1. LuTeCl (#129): GGA-PBEsol elastic stiffness coefficient c33 142.6 GPa, elastic stiffness coefficient c44 32.88 GPa, polycrystalline Poisson's ratio ν (Hill average) 0.290, isotropic aggregate V_P 3.855 km s⁻¹, polycrystalline shear wave velocity 2.096 km s⁻¹, elastic Debye temperature θ_D 243.5 K
2. NbNaSe3 (#148): SOGGA11 (remark: doubtful) low-frequency dielectric constant 29.4
3. Au2SrAs2 (#139): PET-OMAD-S (machine-learned potential) (remark: without LO-TO splitting) highest Γ-point phonon frequency 192 cm^-1
4. HgCd2Mg3S6 (#156): DFT-LDA volume per atom 23.5 Å3/atom
5. GaRu3NbTi (#38), uniaxial ε_[001] = +3%, ε_⊥ = 0: GGA-PBEsol density of electronic states g(E) within roughly 0.2 eV on either side of the Fermi level 0.204 states/eV per atom, E_strained − E_unstrained 14.34 meV atom⁻¹, uniaxial stress (tension positive) 10.35 GPa
6. ordered ZnSn0.75Ge0.25N2 (#1): r2SCAN+D3(BJ)-ATM computed lowest direct band-gap energy E_dir 0.888 eV
7. W2ZrS5Se (#8): r2SCAN+rVV10 average W-site bond length (6 nearest neighbors) 2.473 Å
8. AlInS3 (#160), +1.5% (0001) biaxial strain: DFT-LDA volume per atom 21.3 Å3/atom
9. MoHfGe (#62), +1% (010) biaxial strain: GGA-PBEsol softest optical mode frequency at q = 0 (negative if unstable) 80.10 cm^-1
10. CuTi2 (#139): r²SCAN computed band-gap energy 0.00 eV
11. Zn4Pt2Rh (#139): r²SCAN electrical resistivity at 300 K 9.6 uOhm cm
12. Ru2GaV (#123): HSE volume per atom 13.2 Å3/atom
13. Sc3Zr (I4/mmm): BEEF-vdW volume per atom 23.7 Å3/atom
14. AlZnY2 (#38): rev-vdW-DF2 (remark: doubtful: it includes the strain energy of another functional's geometry) E_form -0.38 eV per atom
15. Co2Zn2N (#123): r²SCAN volume per atom 11.0 Å3/atom
16. ordered Mg0.5Zn0.5S0.75Se0.25 (#156), +2% strain applied along the [11-20] axis: HSE12s volume per atom 22.3 Å3/atom